Zn-for-Mo substitution in amorphous Mo₂C, mean value over the sites sampled; DFT (r2SCAN) (remark: not checked against measurements; a learned potential made the glass; some hops end in hardly any well; only 2 sites gave a value; sites were chosen for an easy hop of the host's atom); barrier to hop into a neighbouring Mo vacancy: 0.30 eV; activation energy of the vacancy hop relative to Mo's own (barrier difference less binding): -1.22 eV
amorphous In-Ga-Zn oxide (In:Ga:Zn = 5:1:3), Zn atom (neighbours O at 1.95, 1.99, 2.01 and 2.01 Å; nearest metal In at 3.07 Å; 2.89 Å from the defect) at an O vacancy (charge +2; the missing O was bonded to 2 In and 1 Ga; nearest metals In at 1.4 Å, In at 2.5 Å, Zn at 2.9 Å, Ga at 3.0 Å and Zn at 3.3 Å); LAK ΔSCF on r2SCAN geometries (remark: not checked against measurements; a learned potential made the glass; includes a lasting rearrangement of the glass; without the cell's charged background, about 0.2 eV higher per unit of positive charge); core-level Zn 2p binding-energy shift (relative to its element's mean in the defect-free film): -0.21 eV
the reaction CH3O* → HCHO* + H* on Al/Cu-terminated η2-CuAl(001) (axes b < c < a); harmonic transition-state theory on rev-vdW-DF2 (remark: this method missed its lab check on barriers); log10 of the forward rate constant in s⁻¹ (200 °C): -0.7; log10 of the forward rate constant in s⁻¹ (300 °C): 1.6; log10 of the forward rate constant in s⁻¹ (400 °C): 3.2; log10 of the backward rate constant in s⁻¹ (300 °C, per site at unit coverages): 3.9
bare (111)-oriented platinum surface, ordered monolayer of the alkyne C20H38 (R-C≡CH → RCC* + ½ H2, R = octadecyl), molecules packed at 4.28 per nm², 2 to a cell; optB88-vdW on rev-vdW-DF2 geometries (remark: not checked against measurements; includes a rearrangement of the surface); reaction energy per molecule (from the uncoated surface and the gas, negative if favourable): -3.17 eV
hydroxylated β-Ga₂O₃(010) surface (5.8 terminal OH nm⁻², 5.8 bridging OH nm⁻²), reaction O-H* + ZnCl2 → O-ZnCl* + HCl (first ligand exchange), surface cell area 1.37 nm²; ωB97M-V//r2SCAN+rVV10 (remark: not checked against measurements); adsorption energy before reaction (negative if bound): -1.92 eV; reaction energy (from the separated reactants to the separated products, at the best site found): -0.97 eV
amorphous InGaZnO_x (In/Ga/Zn molar ratio 3/2/1), O atom (neighbours Ga at 1.84 Å (which has 4 O), Zn at 1.89 Å (5 O), In at 2.00 Å (5 O)), melt-quench model no. 1, without defects, 1 eV smearing, energy calibration from the experimental ZnO peak position; LAK with a full core hole on r2SCAN geometries (remark: not checked against measurements; a learned potential made the glass); peak cross-section of the O K-edge absorption (1st of 4 peaks): 0.93 Mb; peak cross-section of the O K-edge absorption (2nd of 4 peaks): 0.94 Mb; peak cross-section of the O K-edge absorption (3rd of 4 peaks): 0.44 Mb; peak cross-section of the O K-edge absorption (4th of 4 peaks): 0.39 Mb
an adatom of Si on free-standing monolayer 1T-SnS2; hybrid DFT (HSE06) (remark: the adatom has sunk in, nearly as a split interstitial; the same atoms are lower as another defect; such values missed their lab check); transition level above valence band (-1/-2): 2.89 eV; transition level below conduction band (-1/-2): -0.37 eV; transition level relative to the vacuum level (-1/-2): -4.55 eV
unbroken, regular Si-O bond in the vicinity of the a-SiO₂-on-a-InGaZnO₄ interface (model no. 2), 0.8 Å into the amorphous SiO2 from interface 2, total charge 0, reaction: Si-O + H2 → Si-H + H-O; DFT (r2SCAN) (remark: one path at one site in one model; the climb out of an intermediate well exceeds this barrier; more than one step, with one saddle converged; not checked against measurements); reverse barrier: 0.24 eV
orthorhombic CdPt₂Ca₂ (Immm, no. 71), monocrystalline with (101) top facet, current flow along [111̄], zero surface specularity; r2SCAN + a Boltzmann size-effect model (remark: not checked against measurements; its bulk resistivity comes from a calculation that missed its lab check); thin-film resistivity at 295 K (5 nm thick): 31.3 μΩ cm; thin-film resistivity at 295 K (10 nm thick): 22.0 μΩ cm; thin-film resistivity at 295 K (20 nm thick): 16.9 μΩ cm
the reaction Ir(cod)(Cp)* → Ir(cyclo[CCHCHCHCH])(cod)* + H* on Ir(111) precovered with 1.2 (Cp) per nm², 1.61 nm² cell, cod: 1,5-cyclooctadiene; RPBE//rev-vdW-DF2 (remark: the reactant is unbound in this method, so this means little); activation barrier from the adsorbed reactant: 0.52 eV
amorphous In-Ga-Zn oxide (In:Ga:Zn = 2:3:1), O atom (bonded to 3 In and 1 Zn; 3.40 Å from the defect) at interstitial H (charge +1; as a hydroxyl; nearest metals Ga at 2.4 Å, Ga at 2.5 Å, Ga at 2.6 Å, In at 2.8 Å and Zn at 2.8 Å); HSE06 on r2SCAN geometries (remark: such values missed their lab check; a learned potential made the glass; the sign means little, as η is near 1); quadrupole coupling C_Q of ¹⁷O: 1.98 MHz
first transition state in the aqueous cleavage of the Si-H bond of SiH2(GeH3)-H (a cluster model of SiGe) by NH2O⁻, 3 further explicit waters, etchant at 1 mol/L, associative path; at this point: Si-O forms; ωB97M-V/SMD//B3LYP-D4 (remark: the vibrations don't confirm a saddle); Si-H Wiberg bond order (bond to the leaving group): 0.96; intrinsic atomic orbital charge on the central Si: 0.46 e; intrinsic atomic orbital charge on the leaving H: -0.14 e; Si-O Wiberg bond order (forming bond): 0.09
reaction Ni(iPr-dad)2* → Ni(iPr-dad)* + iPr-dad* on Ni(111), iPr-dad: 1,4-diisopropyl-1,4-diazabutadiene; rev-vdW-DF2 (remark: the barrier may be far too high, as the path may not begin at the reactant's lowest pose; DFT didn't follow the whole path); Ni-N distance in the transition state (breaking bond): 2.81 Å; magnitude of the transition state's imaginary frequency (rigid slab): 43 cm-1; net Bader charge on the adsorbate in the transition state: -0.41 e; zero-point correction to the forward barrier: -0.09 eV
Ti(N(CH3)2)2Cl2 adsorbed on Al-terminated Al3Ti(110) precovered with 5.0 C2H5 per nm², 1.4 nm² surface supercell; rev-vdW-DF2 (remark: this method missed its lab check on clean surfaces); adsorption energy (negative if bound): -0.52 eV
wurtzite ZnO (P6₃mc, no. 186), N_O-Hᵢ, spin-polarized, total moment 1 μB at charge state +1 and 0 μB at charge state 0, not the lowest-energy structure but a metastable one at charge state +1; hybrid DFT (HSE06) (remark: from an extrapolated curve; such values missed their lab check); relaxation energy (charge +1, from the geometry of charge 0): 0.59 eV; Huang Rhys factor (charge +1, from the geometry of charge 0): 23
cubic AlOs (Pm3̄m, no. 221), bromine trapped by the osmium vacancy, Br with 8 Al and 6 Os neighbors, incl. vacancy formation, μ_Br from HBr with H₂ released, μ_Os from pure Os; RPBE on rescaled r2SCAN geometries (remark: not checked against measurements); solution energy (without zero-point energy): 4.26 eV; solution energy (with zero-point energy from r2SCAN): 4.26 eV
atomic Cl on the Al-terminated NiAl(100) surface, 1.5 Cl atoms/nm², most stable site; rev-vdW-DF2 (remark: this method missed its lab check on pure metals; the clean slab may be magnetic); adsorption energy (Cl taken from gaseous HCl minus ½ H2, negative if exothermic): -2.05 eV
O_i near the SiO₂/Si₀.₇₅Ge₀.₂₅(110) interface, Si₀.₇₅Ge₀.₂₅ strained to Si, 3.3 Å from interface 1 in a-SiO₂, bonded to 2 Si for q = 0 and to 2 Si for q = -2; DFT (r2SCAN) (remark: one site in one model; its rebonding leaves an atom further out short of a bond; not converged with the cell's size; the same calculation in HSE06 missed its lab check); effective correlation energy U (charge -1): 0.62 eV
alpha-Al₂O₃, C_Al-Si_Al, charge -1, C1 symmetry, local vibrational mode: the highest of 5; DFT (r2SCAN) (remark: its lab check passed, but had no case like this); harmonic wavenumber: 1173 cm-1; harmonic wavenumber (¹³C in place of ¹²C at the defect's C): 1142 cm-1; harmonic wavenumber (³⁰Si in place of ²⁸Si at the defect's Si): 1169 cm-1
ordered Hf₀.₅Zr₀.₅O₂ (Pc, no. 7), Sr_Hf-W_Hf, 0 charge state, polar o-phase, Hf and Zr ordered on alternate (001) planes; DFT (r2SCAN) (remark: such values missed their lab check); initial-state O 1s binding-energy shift from the perfect crystal (one atom 3.2 Å from the defect's centre, the higher in value of 2 sorts there): 0.49 eV; initial-state O 1s binding-energy shift from the perfect crystal (one atom 3.7 Å from the defect's centre): 0.94 eV; initial-state O 1s binding-energy shift from the perfect crystal (one atom 3.8 Å from the defect's centre): 0.03 eV; initial-state O 1s binding-energy shift from the perfect crystal (one atom 3.9 Å from the defect's centre): 0.31 eV; initial-state O 1s binding-energy shift from the perfect crystal (one atom 4.0 Å from the defect's centre): -0.47 eV; initial-state O 1s binding-energy shift from the perfect crystal (one atom 4.2 Å from the defect's centre): -0.31 eV
Si (Fd-3m), interstitial Mo at the perfect screw dislocation, Burgers vector 1/2⟨110⟩, line along ⟨110⟩, core structure: glide set, reconstructed with a double period, one defect per 15.4 Å of line; DFT (r2SCAN); distance from Mo to its nearest atom (at the core, charge 0): 2.39 Å; Löwdin charge of Mo (at the core, charge 0): 0.24 e; distance of its best site from the core's centre (charge 0): 1.9 Å; excess Voronoi volume of its best site in the clean core (charge 0): 1.9 %
rutile SnO2 (P42/mnm), C on O's site, net spin 0 μB at charge +6 and 1 μB at charge +5; HISS (remark: it has rearranged away from the named sites; the same atoms are lower as another defect; one charge is never the lowest (negative U); an unsure charge correction; such barriers missed their lab check, and real ones can be far lower); classical capture barrier from the configuration-coordinate curves (hole capture at charge +5): 0.23 eV
H₃PO₄-mediated Si–N bond scission in the SiCN model cluster SiF₃-NHCH₃ in water, 3 additional explicit water molecules, 1 M etchant, associative mechanism; r2SCAN-D4/SMD//B3LYP-D4 (remark: this method missed its lab check); Gibbs energy of the reactant complex relative to the separated reactants (25 °C): 24.2 kJ/mol; Gibbs energy of the first intermediate relative to the separated reactants (adduct, 25 °C): 3.1 kJ/mol; Gibbs energy of the second transition state relative to the separated reactants (2 H transfers, 25 °C): 4.9 kJ/mol; Gibbs energy of the second intermediate relative to the separated reactants (adduct, 25 °C): -54.6 kJ/mol; Gibbs energy of the third transition state relative to the separated reactants (Si-O forms, 25 °C): -37.4 kJ/mol; Gibbs energy of the third intermediate relative to the separated reactants (adduct, 25 °C): -70.2 kJ/mol
a-InGaO (In:Ga = 1:2), O atom (bonded to 1 In and 2 Ga; 3.32 Å from the defect) at an O vacancy (charge 0; the missing O was bonded to 1 In and 2 Ga; nearest metals Ga at 1.6 Å, In at 1.7 Å, Ga at 1.9 Å, Ga at 3.0 Å and Ga at 3.4 Å); DFT (r2SCAN) (remark: not checked against measurements; a learned potential made the glass; with the core hole its sign may differ); initial-state O 1s binding-energy shift (relative to its element's mean in the defect-free film): 0.22 eV; initial-state O 1s binding-energy shift (relative to the same atom without the defect): -0.10 eV
bixbyite Y₂O₃, Hf_Y center, on Y bonded to 6 O at 2.28 Å on average, magnetization 1 μB per cell at charge 0 and 0 μB per cell at charge -1, not the lowest-energy form at charge 0; DFT (r2SCAN) (remark: such energies were too low in their lab check); vertical photoionization energy (electron release from charge -1): 1.20 eV
a-GaZnO (Ga:Zn = 5:1), O atom (bonded to 3 Ga; 3.12 Å from the defect) at an O vacancy holding two H (charge +2; as one H on metal and a hydroxyl; the missing O was bonded to 2 Ga and 1 Zn; nearest metals Ga at 1.8 Å, Ga at 2.1 Å, Zn at 2.5 Å, Ga at 2.9 Å and Ga at 3.1 Å); DFT (r2SCAN) (remark: not checked against measurements; a learned potential made the glass; without the cell's charged background, about 0.2 eV higher per unit of positive charge; with the core hole its sign may differ); initial-state O 1s binding-energy shift (relative to its element's mean in the defect-free film): 1.04 eV; initial-state O 1s binding-energy shift (relative to the same atom without the defect): 0.27 eV
threefold-coordinated Si atom with one dangling bond and three Si neighbours, near the interface between SiO₂ and Si(001) (model no. 3), 0.8 Å into the Si from interface 2, total charge 0, reaction: Si• + NH3 → Si-NH2 + H; LC-ωPBE (remark: one path at one site in one model; the bonds that change differ from those named; the released atom ends up bonded, not free; the products have a lower arrangement; not checked against measurements); reverse barrier: 0.78 eV
gas-phase reaction of MoBr₄ with CH₃CH(CH₃)OH to form Mo(CH₃CH(CH₃)O)Br₃ by proton transfer and HBr elimination; PW6B95-D3(BJ)//ωB97X-D3(BJ) (remark: the same calculation in ωB97M-V missed its lab check on transition metals' reaction enthalpies); reaction enthalpy at 298 K: 13.7 kJ/mol
H₃PO₄-mediated Ge–Se bond scission in the GeSe model cluster GeH₂(OH)-SeGeH₃ in water, microsolvated by 3 additional H2O, c(etchant) = 1 mol/L, direct path without an adduct; LC-ωPBE-D3(BJ)/SMD//B3LYP-D4 (remark: this method missed its lab check; rough, as its top isn't a saddle); Gibbs energy barrier at 25 °C (largest rise from the reactants or any minimum reached first): 80.9 kJ/mol; log10 of the Eyring rate per bond in s⁻¹ (25 °C, 1 mol/L of etchant): -1.4
the reaction Ru(CH2CHCHCH2)(PhEt)* + O* → Ru(CH2CHCHCH2)* + cyclo[C(CH2CH3)CH(O)CHCHCHCH]* on Ru(10-15) precovered with 5.9 O per nm², 1.69 nm² cell, PhEt: ethylbenzene; rev-vdW-DF2 (remark: this method missed its lab check on clean surfaces' barriers; the layer rearranges into a higher form than its reference, and a lower one may exist; the search may have missed a lower arrangement of the layer; the clean surface's value is doubtful; only an estimate, as no saddle converged; the clean surface's cell may differ in width; it binds differently on the clean surface); energy of the transition state less that on the clean surface, both relative to the gas: 0.67 eV
a bilayer of ZrSSe (Se-Zr-S from the bottom) on PtSe2 in AbC BcA stacking, sites lettered from the bottom, anions in capitals, strained to a common lattice; optB86b-vdW (remark: not checked against measurements; sensitive to the choice of valence shells); energy relative to AbC AbC stacking: 34.20 meV per unit cell; interlayer spacing between the facing atomic planes: 3.100 Å
tetragonal TaP (I4₁md, no. 109), free-standing (112) nanofilm (thickness 3.04 nm), 28 atomic layers thick, inequivalent surfaces, Ta termination on top, current in the [111̄] direction at 300 K; PBEsol + non-self-consistent spin-orbit coupling on rescaled r2SCAN geometries (remark: not checked against measurements; functionals differ widely on its moments); ballistic conductance per width: 3.84 G₀/nm; ballistic conductance per cross-sectional area: 0.0983 ×10¹⁵ S/m²; ratio to the bulk's ballistic conductance per area: 4.17; ratio to the bulk's conductivity (at the same constant relaxation time): 2.60